Simulation summary

Calculations on interstitial C in diamond cubic Si (Fd-3m) (charge -1, spin 1/2, about Cs symmetry, nucleus: Si with 1 C at 1.81 Å and 3 Si at 2.32 to 2.44 Å, 2.71 Å from the atom with the most spin) with DD-PBE0 on HSE06 geometries yield an atomic spin population (Voronoi partitioning) of 0.019 electrons.

Calculations on the P-H pair (P_C–Hᵢ) in 4H-SiC (4H polytype, charge +1, spin 1/2, on the hexagonal site of C, about Cs symmetry, nucleus: Si with 4 C at 1.87 to 1.89 Å, 4.08 Å from the atom with the most spin, mean of 2 alike) with PBEsol on HSE06 geometries (remark: this charge is never the stable one) yield an atomic spin population (Voronoi partitioning) of 0.009 electrons.

Calculations on the Ge-vacancy pair (GeSi–VO) in alpha-quartz SiO₂ (charge +1, spin 1/2, about C1 symmetry, nucleus: Si with 4 O at 1.61 to 1.62 Å, 3.11 Å from the atom with the most spin) with hybrid DFT (HSE06) (remark: this charge is never the stable one) yield an atomic spin population (Voronoi partitioning) of 0.009 electrons, an integrated s spin density inside the atomic PAW sphere of 0.003 electrons, a spin-up minus spin-down p occupation in the atom's PAW sphere of 0.005 electrons and a d-projected spin magnetization within the atom's PAW sphere of 0.002 electrons.

Calculations on the Sn-vacancy pair (SnHf–VO) in monoclinic HfO₂ (charge -1, spin 1/2, on the O site with 3 Hf at a mean 2.08 Å, about C1 symmetry, nucleus: Sn with 3 O at 2.12 to 2.44 Å, part of the defect and with the most spin) with r²SCAN on HSE06 geometries yield an atomic spin population (Voronoi partitioning) of 0.369 electrons.